We ran CCSD(T)//ωB97X-D3(BJ) on the gas-phase electron-impact dissociative ionization e + GeH$_2$Cl$_2$ → GeH$_2$Cl⁺ + Cl + 2e (remark: not checked against measurements) and found that its thermochemical threshold energy at 0 K is 12.05 eV.
We ran r2SCAN+rVV10 on polar o-ZrO$_2$ with 18.8% of the cations replaced by Fe and 4.69% of the O sites left vacant as compensation (zero stress, single Zr$_{26}$Fe$_6$O$_{61}$ SQS, single domain, axis 1 ∥ long axis, axis 3 ∥ P (fluorite reference)) (remark: not checked against measurements) and found that its piezoelectric constant e33 is -3.26 C/m², its piezoelectric constant e31 is -2.34 C/m², its piezoelectric constant e32 is -3.00 C/m², its piezoelectric constant e15 is -0.14 C/m² and its piezoelectric constant e24 is 0.83 C/m².
When a substitutional Se impurity at the O site in monoclinic zirconium(IV) oxide (charge 0, on the O site with 3 Zr at 2.05 to 2.16 Å, atom: Zr with 6 O at 2.05 to 2.36 Å and 1 Se at 2.48 Å, 2.5 Å from the defect) is calculated with PBEsol ΔSCF on r2SCAN geometries (remark: such values missed their lab check, which had only other elements), the core-level Zr 3d binding-energy shift (relative to the perfect crystal) is -0.44 eV.
When the gas-phase dissociative electron attachment e⁻ + Si(NMe2)3 → Si(NMe2)2 + NMe2⁻ is calculated with ωB97M-V//ωB97X-D3(BJ) (remark: not checked against measurements), the thermochemical threshold energy at 0 K is 1.41 eV.
When interstitial F ($\mathrm{F_{i}}$) diffusion in hafnium zirconate (Pc, No. 7) (an ordered alloy, path: the lowest for long-range travel along one line, charge -1) is calculated with hybrid DFT (HSE06) (remark: a rival form or path lies close; not checked against measurements), the migration volume (positive if pressure raises the barrier) is 0.1 Å³, the slope of the migration barrier with tensile biaxial strain in the (001) plane is 76 meV/% and the slope of the migration barrier with tensile strain under uniaxial stress along [100] is 14 meV/%.
We ran RPBE on rescaled rev-vdW-DF2 geometries on a single C_Si defect 5.6 Å beneath the Si-terminated ZrSi$_2$(021) surface (axes c < a < b) (remark: the same calculation in rev-vdW-DF2 missed its lab check on pure metals) and found that its substitution energy (C taken from gaseous CH4 minus 2 H2, Si returned to solid Si) is 3.33 eV.
We ran ωB97M-V//ωB97X-D3(BJ) on formation of the H$_2$O⁺ fragment ion via e⁻ + Ga(OH$_2$) → Ga + H$_2$O⁺ + 2e⁻ in the gas phase (remark: not checked against measurements) and found that its thermochemical threshold energy at 0 K is 12.65 eV.
When the reaction H* + H* → H2(g) (recombinative desorption) at neighbouring atoms of two dimers in one row (Ge-H and Ge-H) on otherwise clean Ge(001) surface in its 2×1 reconstruction under −3.0% in-plane strain (surface cell area 2.41 nm²) is calculated with r2SCAN+rVV10, the H-H distance at the transition state (a bond that the reaction forms) is 0.86 Å, the Ge-H distance at the transition state (a bond that the reaction breaks, shorter of two) is 2.06 Å, the Ge-H distance at the transition state (a bond that the reaction breaks, longer of two) is 2.06 Å and the lower bound on the transition state's imaginary frequency is 118 cm-1.